Simulation summary

Compound  Space group  Theory  Calculated energy band gap [eV]
ordered CuCl0.8Br0.2  I4/mmm, #139  PBE  0.53